First-principles data

Crystal & Space group & System & Theory & Remark & Result \\
\hline
CaF$_{12}$Sb$_{2}$ & C2, no. 5 & - & r2SCAN and r2SCAN+rVV10 & signs depend on the cell's orientation & electro-optic tensor element r$_{61}$ -0.67 pm/V; electro-optic tensor element r$_{22}$ 0.59 pm/V; electro-optic tensor element r$_{12}$ -0.56 pm/V; electro-optic tensor element r$_{41}$ 0.11 pm/V; electro-optic tensor element r$_{52}$ -0.10 pm/V; electro-optic tensor element r$_{32}$ -0.07 pm/V \\
Ca$_{2}$MnO$_{8}$Ta$_{2}$ & C2/c, no. 15 & - & r2SCAN+U & - & one-dimensional r.m.s. amplitude of vibration of calcium atoms at 0 K 0.050 Å; one-dimensional r.m.s. amplitude of vibration of manganese atoms at 0 K 0.047 Å; one-dimensional r.m.s. amplitude of vibration of tantalum atoms at 0 K 0.029 Å; one-dimensional r.m.s. amplitude of vibration of oxygen atoms at 0 K 0.058 Å \\
half-Heusler PdSbSc & - & p-type transport & HSE06 + SOC & - & peak relaxation-time-normalized power factor at 600 K with S at least 100 μV K⁻¹ in absolute value 18 ×10¹⁰ W/(m K² s); peak relaxation-time-normalized power factor at 900 K with S at least 100 μV K⁻¹ in absolute value 36 ×10¹⁰ W/(m K² s) \\
Cs$_{2}$Li$_{2}$O$_{4}$Si & P-1, no. 2 & - & r²SCAN & - & vibrational Helmholtz free energy at 50 K 67 meV/atom; vibrational Helmholtz free energy at 100 K 64 meV/atom; vibrational Helmholtz free energy at 200 K 50 meV/atom; vibrational Helmholtz free energy at 298 K 30 meV/atom; vibrational Helmholtz free energy at 600 K -70 meV/atom; vibrational Helmholtz free energy at 1000 K -256 meV/atom \\